Computed values

At the HISS+SOC level, Cs3RbF8 (No. 71) shows a density of states within about 0.4 eV of the Fermi energy of 0.453 states/eV per atom and an energy relative to the composition-weighted average of CsF2 and RbF2 in their I4/mmm forms of 3.551 meV/atom. According to PBEsol, a Co_Hf^× center in Hf2Co3Si4 (No. 14) (36-atom cell) has an average outward relaxation of the first-neighbor shell around the defect of -0.020 Å and a greatest distance moved by any host atom of 0.257 Å. At the SOGGA level, the AuAgCuIn(11-20) surface (No. 156) (6.0 Å film) shows a work function Φ of 4.43 eV. At the SevenNet-l3i5 (machine-learned potential) level, Hf2N2Se (No. 71) shows a K0 of 109 GPa. According to HSE06, a thin (100)-oriented layer of CaAuGa (about 8 Å thick (on the ordered crystal's own axes), with Sr for the outermost Ca) has a density of states within about 0.2 eV of the Fermi energy of 0.436 states/eV per atom. At the r2SCAN level, Cd2GeSiP4 (I-4) shows a K0 of 79 GPa. At the PBEsol level, the Sr2TeH2(100) surface (No. 139) (12.3 Å film) shows an IP of 2.29 eV. At the r²SCAN+D3(BJ)-ATM level, the V4AgGaC2(11-20) surface (No. 187) (7.2 Å film) shows a density of states within about 0.2 eV of the Fermi energy of 0.733 states/eV per atom. At the r2SCAN level, SrVZnF6 (P312) shows an a-axis length of 5.387 Å and a unit-cell edge length c of 5.180 Å. At the r2SCAN level, La4Fe4Si5Ge3 (No. 8) shows a volume of 18.3 Å3/atom. According to AM05, the ScPd5Zn4(110) surface (No. 123) (4.5 Å film) (remark: doubtful: it includes the strain energy of another functional's geometry) has a surface energy σ of 1.46 J/m². At the HSE06 level, an Ar_i^× center in Sr2MgIn7 (No. 115) (30-atom cell) shows a density of states within about 0.4 eV of the Fermi energy of 0.225 states/eV per atom. According to PBEsol+SOC, the VPd2NiGe2(001) surface (No. 11) (7.2 Å film) has a work function Φ of 4.46 eV. At the optB88-vdW level, the LaIrSn3(100) surface (No. 107) (7.1 Å film) shows a density of states within about 0.2 eV of the Fermi energy of 0.507 states/eV per atom. According to r2SCAN, V5Sb4 (I4/m) has a volume of 18.6 Å3/atom. According to PBEsol, the Ir2CuO6(100) surface (No. 136) (4.5 Å film) has a surface energy σ of 1.61 J/m². At the PBEsol level, the Ag3AsSe4(100) surface (No. 31) (15.9 Å film) shows an IP of 5.08 eV. According to PBEsol, CrZn4 (No. 87) (remark: without LO-TO splitting) has a highest phonon wavenumber at q = 0 (without LO–TO splitting) of 213 cm^-1. At the LDA level, a v_Hf^× center (site 2 of 3) in Hf3Se2Te4 (No. 156) (36-atom cell, from the pure elements) (remark: doubtful: it includes the strain energy of another functional's geometry) shows a defect formation energy of 4.59 eV. According to mBEEF, the (110) surface of Sc4AgZn (P4/mmm) (9.2 Å film) (remark: doubtful: it includes the strain energy of another functional's geometry) has a surface energy σ of 1.10 J/m². At the HSE03 level, Pd3AsSe (No. 12) shows a density of states within about 0.2 eV of the Fermi energy of 0.461 states/eV per atom. According to HSE06, a Ga_Al center in Pt4Pd3Al (No. 12) (1 in 4) has a density of states within about 0.4 eV of the Fermi energy of 0.712 states/eV per atom. At the LDA level, the (0001) surface of MgNi2Cu3 (R-3m) (18.8 Å film) (remark: doubtful: it includes the strain energy of another functional's geometry) shows a surface energy σ of 1.75 J/m². At the r2SCAN level, a P_O center (next to 2 Ir) in pyrochlore iridate Y2Ir2O7 (1 in 28) shows a substitution energy of 4.67 eV.